Relaxed structures from a DFT study of these cases:
- an O vacancy with added H near the interface of amorphous HfO2 on amorphous Al2O3
- an O vacancy near the interface of amorphous HfO2 on amorphous Al2O3

They can include metastable forms and reference structures, such as a clean host or a free molecule. Learned potentials proposed many of the starting structures, and made any amorphous part.

A periodic cell (Al52HHf40O157, charge +3), relaxed in r2SCAN:
250
Lattice="11 0 0 0 11 0 0 0 23.3476" pbc="T T T"
Al 3.342 7.174 0.021
O 6.654 2.752 0.07
O 0.793 4.522 0.126
Al 7.925 5.752 0.139
Hf 0.13 6.563 0.22
Hf 4.697 2.288 0.442
Hf 1.216 9.492 0.363
O 9.705 3.114 0.501
O 3.794 5.452 0.512
O 2.436 0.172 0.573
O 7.264 7.282 0.72
Hf 8.226 1.86 0.856
Hf 4.57 9.989 0.978
O 10.192 8.298 1.146
Hf 8.188 8.977 1.094
O 1.814 7.582 1.169
O 4.479 7.819 1.324
O 8.67 0.014 1.529
O 0.978 1.938 1.665
O 7.557 4.947 1.676
Hf 5.416 5.794 1.803
O 6.388 9.839 1.758
O 4.461 1.15 2.026
O 5.084 3.764 1.959
O 10.272 5.734 2.049
Hf 0.102 3.782 2.119
O 1.006 9.768 2.41
Hf 2.323 0.665 2.726
O 7.134 1.796 2.701
O 3.544 9.932 2.697
O 1.721 4.382 2.958
Hf 2.988 7.995 3.056
Hf 10.781 8.152 3.156
O 8.472 9.015 3.177
Hf 7.382 10.879 3.335
Hf 8.47 5.268 3.409
O 4.023 6.293 3.376
O 9.576 3.495 3.543
O 6.643 6.486 3.501
Hf 5.23 2.61 3.651
O 1.334 7.018 3.686
O 3.402 1.794 4.084
O 9.46 6.949 4.24
O 1.149 0.835 4.373
O 7.079 4.007 4.364
O 8.904 0.534 4.535
Hf 2.518 5.206 4.536
O 4.437 4.205 4.563
Hf 7.466 7.984 4.734
O 6.362 9.781 4.74
O 10.798 9.071 4.944
Hf 8.368 2.501 5.01
O 3.16 8.459 4.996
O 6.382 1.607 5.184
Hf 10.697 0.019 5.421
Hf 5.699 5.612 5.399
O 1.763 3.536 5.489
O 7.758 6.08 5.759
O 5.736 7.608 5.818
Hf 2.49 1.59 5.964
Hf 4.59 9.277 6.008
O 4.056 0.227 6.087
O 1.199 6.07 6.107
O 10.269 2.077 6.187
Hf 10.294 7.146 6.202
O 9.968 5.087 6.256
O 8.574 8.606 6.285
O 3.808 5.782 6.473
O 4.097 2.72 6.71
O 1.353 10.957 6.761
O 8.101 3.15 6.893
Hf 0.625 4.096 7.007
Hf 5.551 1.289 7.112
O 6.138 4.981 7.299
O 0.683 8.194 7.394
O 9.826 10.672 7.386
Hf 8.221 5.049 7.513
O 7.627 0.857 7.609
Hf 2.402 7.025 7.586
Hf 7.841 9.881 7.613
O 5.803 10.125 7.672
O 1.564 2.363 7.821
O 3.632 8.686 7.825
Hf 4.376 4.251 7.98
O 9.318 6.834 8.042
Hf 9.376 1.804 8.057
O 2.124 4.982 8.195
Hf 0.58 10.019 8.32
O 10.043 3.857 8.477
O 5.8 2.73 8.582
O 3.956 0.889 8.757
O 10.934 0.811 9.398
O 8.383 9.418 9.428
Hf 4.296 9.95 9.389
O 4.359 5.839 9.495
O 2.007 7.071 9.63
Hf 2.098 1.647 9.651
O 3.463 3.364 9.727
O 7.978 5.162 9.727
O 2.103 10.403 9.676
Hf 9.469 7.558 9.898
O 8.873 2.19 10.026
O 5.822 8.547 10.035
O 0.003 8.774 9.958
Hf 2.385 5.194 10.242
O 5.823 0.097 10.398
Hf 5.154 2.078 10.36
O 0.943 3.718 10.428
Hf 9.634 4.033 10.509
O 10.388 6.053 10.898
Hf 4.707 7.136 10.941
O 3.557 8.854 11.084
Hf 7.182 9.761 11.115
O 5.81 3.739 11.217
Al 6.99 4.968 11.219
Hf 10.075 0.908 11.335
O 3.528 1.318 11.257
Hf 1.503 9.071 11.361
O 8.412 7.994 11.526
O 1.161 1.408 11.641
O 8.131 0.394 11.858
O 3.236 6.033 11.946
O 6.331 6.447 11.966
O 10.198 2.804 12.128
Al 0.922 3.189 12.125
O 10.886 10.143 12.105
O 8.323 4.47 12.235
H 6.183 3.011 12.434
Al 10.746 6.346 12.617
O 1.09 7.529 12.697
Al 2.641 1.178 12.772
O 0.726 4.878 12.879
O 6.338 2.185 13.001
Al 7.568 7.362 12.989
O 6.764 9.101 13.008
O 2.106 10.304 13.149
O 2.244 2.967 13.276
Al 7.964 1.343 13.443
Al 2.583 6.701 13.452
O 9.206 6.418 13.553
O 9.717 0.716 13.698
O 4.088 0.667 13.777
Al 0.249 10.611 13.841
O 3.625 8.08 13.92
Al 8.855 4.524 14.001
Al 3.556 9.935 14.278
Al 5.444 1.567 14.382
O 8.568 2.792 14.354
Al 1.447 4.166 14.485
O 4.559 5.595 14.534
O 6.87 0.465 14.621
O 0.881 1.117 14.703
O 6.782 7.256 14.703
Al 6.764 9.686 14.7
Al 10.198 2.064 14.849
O 1.948 5.889 14.918
Al 4.93 7.289 14.947
O 10.623 4.022 15.008
O 10.798 9.592 15.205
O 5.116 9.453 15.331
O 8.202 9.15 15.602
O 4.98 2.722 15.687
O 8.427 5.244 15.698
O 1.925 3.085 15.824
O 2.986 10.681 15.806
Al 4.666 4.541 15.892
Al 8.192 7.283 15.907
Al 2.158 1.263 15.96
O 9.773 1.201 16.341
O 9.985 7.085 16.279
Al 9.321 10.38 16.348
Al 10.284 5.268 16.405
Al 0.081 8.457 16.532
O 4.219 7.211 16.618
Al 2.395 6.27 16.657
O 5.976 4.937 17.003
Al 4.323 10.157 17.006
O 3.345 4.787 17.132
O 7.288 2.734 17.18
Al 7.727 4.515 17.178
O 1.644 7.878 17.158
O 0.857 5.395 17.267
Al 5.548 2.219 17.356
Al 8.568 1.614 17.538
Al 2.206 3.449 17.528
O 7.363 7.172 17.529
O 8.018 10.962 17.549
O 5.376 0.517 17.561
O 2.689 1.672 17.627
O 10.371 9.702 17.638
Al 5.529 7.423 17.818
O 9.602 4.436 17.865
O 5.481 9.152 18.027
O 2.94 10.085 18.201
Al 6.722 10.346 18.59
O 4.859 3.167 18.687
Al 2.128 8.656 18.701
Al 5.711 4.768 18.817
O 1.135 3.553 18.927
O 7.512 4.857 18.966
Al 0.161 5.085 19.017
O 9.077 2.094 19.123
Al 2.788 0.57 19.19
O 5.255 6.439 19.23
Al 8.084 7.274 19.212
Al 10.751 10.427 19.228
O 0.94 0.694 19.434
O 9.765 6.898 19.451
O 7.694 9.039 19.481
Al 8.833 3.83 19.613
O 0.7 9.018 19.682
O 1.196 6.295 19.873
O 3.118 7.957 19.947
O 6.722 0.488 20.083
O 2.84 2.043 20.232
Al 1.094 2.317 20.192
Al 4.099 3.237 20.406
Al 0.052 7.567 20.441
O 9.54 10.883 20.404
O 10.281 4.322 20.51
O 3.842 10.695 20.51
Al 8.279 1.307 20.569
O 5.52 4.486 20.599
Al 2.77 6.34 20.759
O 7.295 7.068 20.88
O 7.958 3.096 21.009
O 3.046 4.562 21.07
Al 5.791 6.175 21.165
Al 7.287 8.824 21.19
Al 4.011 8.955 21.151
Al 5.325 0.373 21.271
O 5.141 2.278 21.508
O 5.699 9.419 21.566
Al 6.495 3.552 21.821
O 4.365 7.034 21.765
O 0.499 2.434 21.869
O 0.115 8.081 22.147
Al 9.593 10.672 22.142
Al 10.394 3.896 22.321
O 8.468 1.003 22.357
O 1.985 6.357 22.391
O 8.464 9.324 22.42
O 6.502 5.217 22.609
O 9.511 5.567 22.731
O 3.134 8.999 22.79
Al 2.548 4.57 22.863
O 0.129 10.981 22.903
O 5.178 0.408 23.049
O 2.834 2.802 23.204
Al 1.354 1.56 23.276

A periodic cell (Al52HHf40O157, charge +3), relaxed in r2SCAN:
250
Lattice="11 0 0 0 11 0 0 0 23.3476" pbc="T T T"
Al 3.338 7.189 0.014
O 6.642 2.762 0.071
O 0.789 4.537 0.127
Al 7.918 5.747 0.163
Hf 0.117 6.579 0.228
Hf 1.216 9.52 0.383
Hf 4.69 2.299 0.453
O 9.698 3.105 0.498
O 3.795 5.465 0.494
O 2.432 0.192 0.586
O 7.258 7.29 0.714
Hf 8.216 1.856 0.859
Hf 4.564 10 0.998
O 1.807 7.601 1.144
O 10.18 8.322 1.139
Hf 8.167 8.989 1.097
O 4.467 7.846 1.32
O 8.676 0.014 1.532
O 0.992 1.961 1.688
O 7.524 4.957 1.698
O 6.383 9.86 1.783
Hf 5.371 5.811 1.857
O 4.445 1.176 2.042
O 5.062 3.776 1.969
O 10.234 5.727 2.03
Hf 0.084 3.803 2.138
O 0.993 9.796 2.42
O 7.124 1.786 2.686
O 3.524 9.96 2.7
Hf 2.359 0.722 2.768
O 1.673 4.395 3.019
Hf 2.933 8.026 3.058
Hf 10.72 8.229 3.165
O 8.47 9.008 3.182
O 3.934 6.298 3.319
Hf 8.441 5.258 3.437
Hf 7.399 10.887 3.374
O 6.59 6.463 3.545
O 9.563 3.493 3.553
Hf 5.275 2.644 3.669
O 1.263 7.095 3.679
O 3.459 1.844 4.143
O 9.447 6.95 4.245
O 1.232 0.871 4.44
O 7.073 3.967 4.383
O 8.96 0.539 4.523
O 4.476 4.244 4.594
Hf 2.553 5.216 4.571
Hf 7.46 7.942 4.745
O 6.387 9.756 4.767
Hf 8.377 2.491 5.041
O 3.192 8.493 4.977
O 10.805 9.11 4.978
O 6.432 1.558 5.169
Hf 10.757 0.067 5.458
O 1.859 3.555 5.566
Hf 5.68 5.577 5.586
O 7.737 6.026 5.765
O 5.757 7.599 5.892
Hf 4.609 9.279 6.02
O 4.132 0.252 6.07
Hf 2.595 1.655 6.065
O 1.259 6.074 6.058
O 10.265 2.086 6.213
O 9.986 5.086 6.185
Hf 10.423 7.175 6.166
O 8.598 8.557 6.272
O 3.775 5.86 6.458
O 1.402 0.028 6.826
O 4.279 2.802 6.936
O 8.069 3.155 6.917
Hf 0.597 4.142 7.004
Hf 5.62 1.238 7.139
O 0.814 8.184 7.383
O 9.876 10.619 7.395
O 7.705 0.817 7.529
O 6.224 5.025 7.502
Hf 8.32 5.074 7.508
Hf 2.523 6.952 7.628
Hf 7.886 9.835 7.576
O 5.84 10.129 7.699
O 1.55 2.449 7.839
O 3.64 8.711 7.836
O 9.449 6.834 7.981
Hf 9.392 1.795 8.069
Hf 0.634 9.969 8.326
O 1.458 5.35 8.413
O 9.984 3.856 8.472
Hf 4.79 4.035 8.518
O 3.81 0.817 8.652
O 5.922 2.351 8.861
O 4.04 5.921 9.243
O 10.932 0.801 9.383
O 8.369 9.294 9.386
Hf 4.264 9.971 9.383
Hf 2.171 1.67 9.588
O 3.176 3.519 9.718
O 2.101 10.363 9.744
O 8.126 5.354 9.767
Hf 9.476 7.456 9.879
O 10.981 8.729 9.934
O 2.22 7.332 9.991
O 5.778 8.458 9.975
O 8.869 2.192 10.054
Hf 2.14 5.231 10.286
O 5.81 0.001 10.438
O 0.757 3.687 10.481
Hf 9.636 4.011 10.532
O 5.696 4.06 10.587
Hf 5.516 1.983 10.839
Hf 4.481 7.144 10.814
O 10.546 6.044 10.905
Hf 7.158 9.6 11.041
Al 6.964 5.078 11.153
O 3.664 8.987 11.218
Hf 10.131 0.834 11.291
O 3.66 1.504 11.258
Hf 1.564 8.954 11.315
O 8.387 7.885 11.508
O 1.218 1.389 11.591
O 8.17 0.27 11.74
O 6.209 6.478 11.934
O 3.254 5.915 11.972
Al 0.886 3.119 12.149
O 10.893 10.1 12.093
O 10.152 2.718 12.245
O 8.229 4.44 12.217
Al 10.822 6.344 12.642
Al 2.676 1.152 12.711
O 6.349 2.094 12.724
O 1.168 7.486 12.774
O 0.714 4.814 12.889
Al 7.477 7.337 12.958
O 6.796 9.091 13.008
O 2.105 10.322 13.146
Al 7.931 1.212 13.269
O 2.214 2.899 13.308
O 9.248 6.372 13.528
Al 2.71 6.603 13.51
O 4.133 0.629 13.692
O 9.649 0.694 13.704
Al 0.272 10.545 13.81
Al 8.863 4.589 13.939
O 3.609 8.092 13.946
Al 5.465 1.603 14.208
Al 3.554 9.928 14.231
O 8.378 2.783 14.371
Al 1.413 4.124 14.479
O 4.452 5.679 14.51
O 6.868 0.493 14.561
O 0.845 1.054 14.713
O 6.776 7.209 14.695
Al 6.77 9.711 14.675
Al 10.254 1.998 14.812
O 1.902 5.832 14.931
O 10.536 3.938 14.955
Al 4.926 7.367 14.967
H 7.871 2.738 15.213
O 10.773 9.572 15.195
O 5.14 9.424 15.319
O 5.013 2.759 15.548
O 8.179 9.154 15.602
O 8.412 5.213 15.662
O 1.824 3.049 15.838
Al 4.643 4.577 15.838
O 3.024 10.702 15.764
Al 8.17 7.297 15.898
Al 2.136 1.239 15.951
O 9.738 1.221 16.308
O 9.955 7.074 16.268
Al 9.317 10.38 16.327
Al 10.256 5.253 16.39
Al 0.062 8.444 16.528
O 4.215 7.213 16.633
Al 2.36 6.248 16.651
O 7.322 2.732 16.989
O 5.959 4.921 16.959
Al 4.333 10.171 16.981
O 3.324 4.757 17.088
O 1.627 7.864 17.147
Al 7.719 4.545 17.175
Al 5.539 2.238 17.253
O 0.823 5.38 17.255
O 5.393 0.537 17.494
Al 8.56 1.613 17.532
Al 2.185 3.426 17.523
O 7.356 7.154 17.531
O 8.013 10.968 17.529
O 2.703 1.664 17.602
O 10.364 9.711 17.627
O 9.568 4.446 17.846
Al 5.512 7.438 17.835
O 5.487 9.171 18.024
O 2.938 10.086 18.165
O 4.879 3.143 18.637
Al 6.722 10.368 18.584
Al 2.13 8.656 18.683
Al 5.681 4.754 18.792
O 1.113 3.545 18.917
O 7.467 4.779 18.942
Al 0.149 5.087 19.017
O 9.025 2.107 19.107
Al 2.789 0.567 19.176
O 5.223 6.418 19.209
Al 8.107 7.336 19.194
Al 10.75 10.43 19.228
O 0.941 0.699 19.416
O 9.772 6.905 19.426
O 7.716 9.079 19.471
Al 8.813 3.832 19.625
O 0.7 9.017 19.663
O 1.201 6.297 19.849
O 3.12 7.965 19.931
O 6.709 0.503 20.066
O 2.843 2.05 20.2
Al 1.099 2.318 20.197
Al 4.103 3.234 20.397
Al 0.059 7.565 20.436
O 9.546 10.907 20.403
O 10.268 4.332 20.5
O 3.837 10.701 20.488
Al 8.264 1.309 20.577
O 5.505 4.476 20.579
Al 2.775 6.344 20.75
O 7.276 7.087 20.817
O 7.965 3.093 21.024
O 3.039 4.561 21.051
Al 4.005 8.961 21.148
Al 5.793 6.168 21.15
Al 7.282 8.835 21.18
Al 5.315 0.378 21.272
O 5.141 2.274 21.497
O 5.696 9.436 21.538
O 4.37 7.042 21.748
Al 6.492 3.553 21.819
O 0.499 2.446 21.867
O 0.09 8.078 22.133
Al 9.586 10.673 22.147
Al 10.386 3.909 22.332
O 8.441 0.989 22.357
O 1.983 6.367 22.373
O 8.454 9.324 22.412
O 6.54 5.221 22.56
O 9.499 5.568 22.73
O 3.132 9.016 22.778
Al 2.542 4.585 22.856
O 0.121 10.994 22.903
O 5.165 0.412 23.052
O 2.832 2.816 23.196
Al 1.352 1.578 23.298

A periodic cell (Al52HHf40O157, charge +1), relaxed in r2SCAN:
250
Lattice="11 0 0 0 11 0 0 0 23.3476" pbc="T T T"
Al 3.309 7.154 0.024
O 0.765 4.509 0.164
Hf 0.062 6.545 0.237
Hf 4.711 2.302 0.442
Hf 1.197 9.479 0.358
O 9.685 3.077 0.532
O 3.761 5.451 0.545
O 2.432 0.149 0.572
O 7.116 7.265 0.642
Hf 8.187 1.833 0.822
Hf 4.526 9.988 0.978
Hf 8.091 8.937 1.117
O 1.756 7.579 1.181
O 10.081 8.226 1.17
O 4.425 7.828 1.333
O 8.6 10.969 1.504
O 7.5 4.987 1.588
O 0.99 1.92 1.694
Hf 5.375 5.824 1.835
O 6.322 9.818 1.822
O 4.427 1.167 2.026
O 5.09 3.764 1.951
O 10.219 5.661 2.047
Hf 0.083 3.758 2.144
O 0.938 9.784 2.399
O 7.094 1.769 2.647
O 3.493 9.936 2.698
Hf 2.353 0.701 2.763
O 1.676 4.378 3.022
Hf 2.917 8 3.066
Hf 10.707 8.224 3.161
O 8.445 9.002 3.195
Hf 8.441 5.252 3.328
O 3.942 6.291 3.343
Hf 7.372 10.878 3.375
O 9.547 3.473 3.537
O 6.613 6.453 3.512
Hf 5.267 2.628 3.646
O 1.24 7.082 3.705
O 3.447 1.833 4.129
O 9.432 6.931 4.226
O 7.074 3.963 4.345
O 1.233 0.825 4.439
O 8.959 0.522 4.493
O 4.479 4.23 4.577
Hf 2.564 5.18 4.566
Hf 7.472 7.918 4.75
O 6.386 9.733 4.787
Hf 8.382 2.481 5.018
O 3.194 8.449 4.994
O 10.793 9.088 4.991
O 6.429 1.538 5.126
Hf 10.75 0.053 5.472
O 1.85 3.531 5.551
Hf 5.709 5.537 5.576
O 7.748 6.017 5.761
O 5.734 7.548 5.861
O 4.115 0.214 6.045
Hf 4.614 9.253 6.028
Hf 2.586 1.63 6.064
O 1.337 6.071 6.079
O 10.267 2.048 6.173
O 10.047 5.102 6.177
Hf 10.484 7.181 6.164
O 8.594 8.539 6.282
O 3.828 5.703 6.59
O 1.39 0.008 6.837
O 4.263 2.757 6.859
O 8.114 3.165 6.884
Hf 0.643 4.154 7.024
Hf 5.612 1.207 7.108
O 0.859 8.179 7.4
O 9.88 10.603 7.422
O 7.705 0.804 7.453
O 6.274 4.993 7.484
Hf 8.365 5.087 7.474
Hf 7.891 9.82 7.583
Hf 2.565 6.935 7.679
O 5.846 10.113 7.683
O 1.563 2.446 7.833
O 3.663 8.702 7.856
Hf 9.393 1.765 8.046
O 9.521 6.842 7.973
O 10.038 3.825 8.443
Hf 4.732 4.076 8.4
Hf 0.658 9.952 8.372
O 1.444 5.371 8.454
O 3.815 0.812 8.64
O 5.901 2.375 8.764
O 4.052 5.954 9.253
O 10.971 0.823 9.373
O 8.365 9.261 9.386
Hf 4.256 9.982 9.414
Hf 2.171 1.669 9.611
O 3.182 3.526 9.654
O 8.141 5.428 9.669
O 2.108 10.368 9.762
Hf 9.481 7.428 9.912
O 8.805 2.171 9.957
O 2.236 7.333 10.011
O 5.749 8.495 10.002
O 10.988 8.708 9.982
Hf 2.202 5.224 10.315
O 5.85 0.027 10.399
O 5.644 4.092 10.446
Hf 9.673 3.974 10.46
O 0.815 3.749 10.552
Hf 5.535 2.006 10.741
Hf 4.441 7.202 10.848
Al 6.881 5.172 10.919
O 10.415 5.972 11.015
Hf 7.19 9.628 11.076
O 3.689 1.549 11.222
Hf 10.182 0.806 11.298
O 3.629 9.026 11.264
Hf 1.521 8.906 11.446
O 8.377 7.888 11.517
O 1.258 1.429 11.61
O 8.254 0.245 11.782
O 7.994 4.228 11.946
O 6.193 6.492 11.854
O 10.137 2.718 12.045
O 3.232 5.934 12.009
O 10.96 10.118 12.144
Al 0.87 3.151 12.248
H 7.497 3.407 12.192
O 6.487 2.13 12.587
Al 2.751 1.205 12.722
Al 10.705 6.204 12.784
O 1.054 7.416 12.802
Al 7.448 7.288 12.972
O 6.77 9.067 12.984
O 0.656 4.743 13.102
O 2.12 10.447 13.217
Al 8.131 1.321 13.322
O 2.248 2.886 13.367
O 8.973 6.186 13.478
O 4.263 0.628 13.6
O 9.841 0.793 13.662
Al 2.845 6.544 13.653
Al 0.336 10.707 13.902
O 3.541 8.181 13.99
Al 5.62 1.586 14.114
O 8.608 2.86 14.243
Al 8.081 4.592 14.185
Al 3.588 10.014 14.258
O 4.5 5.88 14.413
O 6.998 0.487 14.458
Al 6.822 9.723 14.647
Al 1.548 4.066 14.701
O 6.788 7.313 14.745
O 0.852 1.217 14.914
Al 10.202 2.161 14.93
Al 5.635 4.647 14.985
Al 4.919 7.542 15.03
O 2.031 5.804 15.074
O 10.811 9.664 15.219
O 5.255 2.842 15.301
O 5.176 9.493 15.287
O 10.853 3.816 15.376
O 8.213 9.211 15.616
O 3.067 10.816 15.762
O 8.472 5.251 15.91
Al 8.216 7.345 15.942
O 2.426 3.183 16.005
Al 2.192 1.345 16.059
O 10.003 7.113 16.176
O 9.598 1.225 16.303
Al 9.323 10.422 16.37
Al 10.271 5.194 16.47
Al 0.084 8.476 16.5
O 4.316 7.33 16.686
Al 2.324 6.27 16.817
O 5.852 4.863 16.901
Al 4.354 10.358 16.995
Al 5.513 2.476 17.089
O 1.653 7.939 17.139
O 5.301 0.794 17.242
O 7.27 2.864 17.363
Al 7.613 4.672 17.374
O 0.762 5.528 17.352
O 7.353 7.211 17.514
Al 8.502 1.65 17.588
O 10.365 9.708 17.64
O 8.026 10.966 17.644
O 2.487 1.542 17.766
Al 2.57 3.385 17.793
Al 5.606 7.653 17.836
O 3.199 5.192 17.938
O 9.663 4.39 17.998
O 5.531 9.38 18.021
O 2.982 10.085 18.204
O 4.412 3.169 18.418
Al 4.91 4.993 18.456
Al 2.141 8.668 18.683
Al 6.887 10.249 18.735
O 1.21 3.54 18.967
Al 0.202 5.027 19.026
O 7.655 5.142 19.098
O 9.141 2.054 19.151
O 5.344 6.598 19.195
Al 10.711 10.381 19.249
Al 2.697 0.51 19.267
Al 8.003 6.989 19.307
O 9.716 6.947 19.541
O 0.868 0.639 19.578
Al 8.862 3.851 19.609
O 7.619 8.858 19.558
O 0.711 8.999 19.682
O 3.082 7.919 19.942
O 1.122 6.263 19.966
O 6.715 0.439 20.116
Al 1.024 2.31 20.222
O 2.776 1.987 20.314
O 5.385 4.44 20.274
Al 4.004 3.212 20.382
O 9.462 10.774 20.407
Al 0.022 7.574 20.463
Al 8.284 1.286 20.554
O 10.311 4.229 20.572
O 3.799 10.642 20.552
Al 2.699 6.308 20.774
O 7.88 3.061 20.899
Al 5.724 6.093 21.003
O 3.009 4.533 21.13
O 7.275 6.971 21.061
Al 3.987 8.891 21.156
Al 5.294 0.319 21.275
Al 7.247 8.713 21.27
O 5.091 2.254 21.435
O 5.666 9.379 21.599
Al 6.407 3.498 21.657
O 4.327 6.973 21.733
O 0.496 2.405 21.933
O 0.093 8.103 22.184
Al 9.564 10.621 22.151
O 8.498 1.006 22.331
Al 10.39 3.862 22.364
O 6.37 5.099 22.449
O 1.945 6.342 22.427
O 8.41 9.305 22.47
O 9.451 5.542 22.739
O 3.109 8.966 22.791
Al 2.52 4.561 22.903
O 0.093 10.952 22.923
O 5.178 0.407 23.055
O 2.835 2.798 23.25
Al 1.361 1.541 23.3
O 6.649 2.725 23.316
Al 7.778 5.75 23.318
